First-principles data

1. MgF2(110), reaction Mg* + 2 F* + 2 HCOOH(g) → Mg vacancy + Mg(HCOO)2(g) + 2 HF(g) at a top Mg atom (originally bonded to 5 F), 1.58 nm² cell: RPBE//r2SCAN+rVV10 (remark: r2SCAN+rVV10 missed its lab check on which materials etch) overall reaction energy per atom removed 3.76 eV
2. LaF3 (bulk) (space group P-3c1), etch reaction LaF3(s) + 2 CH3COOH(g) → LaF(CH3COO)2(g) + 2 HF(g): RPBE//r2SCAN+rVV10 (remark: only r2SCAN+rVV10 has a lab check's verdict) overall reaction energy per atom removed 2.41 eV
3. (10-14) surface of NiCl2 with one extra NiCl2 unit, reaction Ni* + 2 Cl* + 2 pyridine(g) → NiCl2(py)2(g) (py = pyridine) at the added Ni atom (originally bonded to 4 Cl), surface area of 1.44 nm² per cell: r2SCAN+rVV10 (remark: not checked against measurements; a structure isn't fully relaxed; another spin state is close in energy) overall reaction energy per atom removed -1.25 eV
4. ScF3(100) (6-fold coordinated site), reaction Sc* + 3 F* + Al(CH3)3(g) → Sc vacancy + ScF2(CH3)(g) + AlF(CH3)2(g) at a top Sc atom (originally bonded to 6 F), surface area of 1.62 nm² per cell: ωB97M-V//r2SCAN+rVV10 (remark: r2SCAN+rVV10 missed its lab check on which materials etch; includes a rearrangement of the surface; the vacancy's form may be peculiar to r2SCAN+rVV10) overall reaction energy per atom removed 5.04 eV
5. fluorinated monoclinic ZrO2(-111) surface at a F coverage of 18.0 nm⁻², reaction Zr* + 4 F* + 2 Sn(acac)2(g) → Zr vacancy + ZrF2(acac)2(g) + 2 SnF(acac)(g) at a top Zr atom (originally bonded to already come out onto the surface, 6.4 Å from its site, and has 6 F), 1.33 nm² supercell with the surface rebuilt: ωB97M-V//r2SCAN+rVV10 (remark: r2SCAN+rVV10 missed its lab check on which materials etch; the surface has many rebuilt forms, and lower ones may exist; the surface is metastable, as it has a lower form) overall reaction energy per atom removed 1.64 eV
6. F-terminated α-Al2O3(0001) (15.3 F/nm²), reaction Al* + 3 F* + CH4(g) → Al vacancy + AlF2(CH3)(g) + HF(g) at a top Al atom (originally bonded to 3 O and 3 F), surface area of 1.37 nm² per cell: ωB97M-V//r2SCAN+rVV10 (remark: r2SCAN+rVV10 missed its lab check on which materials etch) overall reaction energy per atom removed 6.36 eV
7. α-AlF3(01-12) + 1 AlF3, reaction Al* + 3 F* + 3 CH3SH(g) → Al(SCH3)3(g) + 3 HF(g) at the added Al atom (originally bonded to 5 F), surface area of 1.92 nm² per cell: rev-vdW-DF2//r2SCAN+rVV10 (remark: r2SCAN+rVV10 missed its lab check on which materials etch) overall reaction energy per atom removed 5.06 eV
8. bulk BaF2 (space group Fm-3m), etch reaction BaF2(s) + Hacac(g) → BaF(acac)(g) + HF(g): r2SCAN+rVV10 overall reaction energy per atom removed 3.78 eV
9. bulk HfF4 (space group C2/c), etch reaction HfF4(s) + 4 H2(g) → HfH4(g) + 4 HF(g): RPBE//r2SCAN+rVV10 (remark: only r2SCAN+rVV10 has a lab check's verdict) overall reaction energy per atom removed 9.42 eV
10. ZrF4 (bulk) (space group C2/c), etch reaction ZrF4(s) + H2(g) → ZrHF3(g) + HF(g): HSE06-D3(BJ)//r2SCAN+rVV10 (remark: only r2SCAN+rVV10 has a lab check's verdict) overall reaction energy per atom removed 4.35 eV
11. Y2O3(111) (bixbyite, Ia-3, fluorinated surface, 3.1 F/nm²), reaction Y* + 3 F* + SiCl4(g) → Y vacancy + YF2Cl(g) + SiFCl3(g) at a top Y atom (originally bonded to 3 O and 3 F), surface area of 1.94 nm² per cell: HSE06-D3(BJ)//r2SCAN+rVV10 (remark: r2SCAN+rVV10 missed its lab check on which materials etch) overall reaction energy per atom removed 8.05 eV
12. YF3 (bulk) (space group Pnma), etch reaction YF3(s) + pyridine(g) → YF3(py)(g) (py = pyridine): HSE06-D3(BJ)//r2SCAN+rVV10 (remark: only r2SCAN+rVV10 has a lab check's verdict) overall reaction energy per atom removed 3.04 eV
13. InF3 (bulk) (space group R-3c), etch reaction InF3(s) + 2 HCl(g) → InFCl2(g) + 2 HF(g): HSE06-D3(BJ)//r2SCAN+rVV10 (remark: only r2SCAN+rVV10 has a lab check's verdict) overall reaction energy per atom removed 1.90 eV
14. amorphous HfO2 with 6.7 F/nm², reaction Hf* + 4 F* + 4 HI(g) → Hf vacancy + HfI4(g) + 4 HF(g) at a top Hf atom (originally bonded to 5 F and 1 O), surface area of 1.19 nm² per cell: ωB97M-V//r2SCAN+rVV10 (remark: r2SCAN+rVV10 missed its lab check on which materials etch; one patch of a glass that a learned potential made; the surface is metastable, as it has a lower form) overall reaction energy per atom removed 5.85 eV
15. In2O3(111) (bixbyite, Ia-3, fluorinated surface, 3.4 F/nm²), reaction In* + 3 F* + 3 HCOOH(g) → In vacancy + In(HCOO)3(g) + 3 HF(g) at a top In atom (originally bonded to 3 O and 3 F), surface area of 1.78 nm² per cell: ωB97M-V//r2SCAN+rVV10 (remark: r2SCAN+rVV10 missed its lab check on which materials etch) overall reaction energy per atom removed 5.25 eV
16. adatom-bearing Mo(110), reaction Mo* + 2 Hhfac(g) → Mo(hfac)2(g) + H2(g) at the added Mo atom (originally bonded to 4 Mo), surface area of 1.75 nm² per cell: r2SCAN+rVV10 (remark: not checked against measurements; another spin state is close in energy) overall reaction energy per atom removed 0.11 eV
17. a-AlOF, reaction Al* + 3 F* + TMEDA(g) → Al vacancy + AlF3(TMEDA)(g) (TMEDA = tetramethylethylenediamine) at a top Al atom (originally bonded to 4 F and 2 O), 1.39 nm² supercell with the surface rebuilt: RPBE//r2SCAN+rVV10 (remark: not checked against measurements; one site of one small amorphous model) overall reaction energy per atom removed 1.72 eV
18. MgCl2 (bulk) (space group R-3m), etch reaction MgCl2(s) + 2 iPrOH(g) → Mg(OiPr)2(g) + 2 HCl(g): HSE06-D3(BJ)//r2SCAN+rVV10 (remark: only r2SCAN+rVV10 has a lab check's verdict) overall reaction energy per atom removed 4.57 eV
19. solid copper (space group Fm-3m), etch reaction Cu(s) + HCl(g) + PEt3(g) → CuCl(PEt3)(g) + 0.5 H2(g): r2SCAN+rVV10 overall reaction energy per atom removed -0.30 eV
20. MgO (bulk) (space group Fm-3m), etch reaction MgO(s) + 2 Hhfac(g) → Mg(hfac)2(g) + H2O(g): rev-vdW-DF2//r2SCAN+rVV10 (remark: only r2SCAN+rVV10 has a lab check's verdict) overall reaction energy per atom removed -0.07 eV
21. fluorinated wurtzite ZnO(10-10), with 11.9 F per nm², reaction Zn* + 2 F* + CO(g) → Zn vacancy + ZnF2(CO)(g) at a top Zn atom (originally bonded to 4 F and 1 O), 1.34 nm² cell: ωB97M-V//r2SCAN+rVV10 (remark: not checked against measurements; the surface is metastable, as it has a lower form) overall reaction energy per atom removed 2.46 eV
22. SnF4(001), reaction Sn* + 4 F* + 2 pyridine(g) → Sn vacancy + SnF4(py)2(g) (py = pyridine) at a top Sn atom (originally bonded to 6 F), 1.65 nm² cell: ωB97M-V//r2SCAN+rVV10 (remark: not checked against measurements) overall reaction energy per atom removed 1.67 eV
23. HfF4(100), reaction Hf* + 4 F* + CH3COOH(g) → Hf vacancy + HfF3(CH3COO)(g) + HF(g) at a top Hf atom (originally bonded to 6 F), 1.52 nm² cell: ωB97M-V//r2SCAN+rVV10 (remark: r2SCAN+rVV10 missed its lab check on which materials etch) overall reaction energy per atom removed 3.72 eV
24. LiF (bulk) (space group Fm-3m), etch reaction LiF(s) + pyridine(g) → LiF(py)(g) (py = pyridine): RPBE//r2SCAN+rVV10 (remark: only r2SCAN+rVV10 has a lab check's verdict) overall reaction energy per atom removed 1.51 eV
25. bulk CaF2 (space group Fm-3m), etch reaction CaF2(s) + 2 CH4(g) → Ca(CH3)2(g) + 2 HF(g): r2SCAN+rVV10 overall reaction energy per atom removed 10.23 eV
26. LaCl3 (bulk) (space group P63/m), etch reaction LaCl3(s) + 3 Hhfac(g) → La(hfac)3(g) + 3 HCl(g): r2SCAN+rVV10 overall reaction energy per atom removed 2.16 eV
27. (110) surface of ZnF2 with one extra ZnF2 unit, reaction Zn* + 2 F* + 2 Al(CH3)3(g) → Zn(CH3)2(g) + 2 AlF(CH3)2(g) at the added Zn atom (originally bonded to 5 F), surface area of 1.65 nm² per cell: HSE06-D3(BJ)//r2SCAN+rVV10 (remark: r2SCAN+rVV10 missed its lab check on which materials etch) overall reaction energy per atom removed -0.30 eV
28. (10-14) CoCl2, reaction Co* + 2 Cl* + pyridine(g) → Co vacancy + CoCl2(py)(g) (py = pyridine) at a top Co atom (originally bonded to 5 Cl), surface area of 1.49 nm² per cell: r2SCAN+rVV10 (remark: not checked against measurements) overall reaction energy per atom removed 1.43 eV
29. adatom-bearing Ru(0001), reaction Ru* + 3 HCOOH(g) → Ru(HCOO)3(g) + 1.5 H2(g) at the added Ru atom (originally bonded to 3 Ru), surface area of 1.57 nm² per cell: rev-vdW-DF2//r2SCAN+rVV10 (remark: not checked against measurements; its electronic state is in doubt) overall reaction energy per atom removed 0.89 eV
30. ZnCl2 (bulk) (space group Pna21), etch reaction ZnCl2(s) + 2 CH4(g) → Zn(CH3)2(g) + 2 HCl(g): RPBE//r2SCAN+rVV10 (remark: only r2SCAN+rVV10 has a lab check's verdict) overall reaction energy per atom removed 3.36 eV
31. surface-fluorinated β-Ga2O3(010), 11.6 F nm⁻², reaction Ga* + 3 F* + 2 SiCl4(g) → Ga vacancy + GaFCl2(g) + 2 SiFCl3(g) at a top Ga atom (originally bonded to 3 F and 2 O), surface area of 1.37 nm² per cell: rev-vdW-DF2//r2SCAN+rVV10 (remark: r2SCAN+rVV10 missed its lab check on which materials etch; the surface is metastable, as it has a lower form) overall reaction energy per atom removed 2.25 eV
32. 5-fold site on the GaF3(01-12) surface, reaction Ga* + 3 F* + 3 HCOOH(g) → Ga vacancy + Ga(HCOO)3(g) + 3 HF(g) at a top Ga atom (originally bonded to 5 F), surface area of 2.01 nm² per cell: r2SCAN+rVV10 (remark: this method missed its lab check on which materials etch) overall reaction energy per atom removed 4.03 eV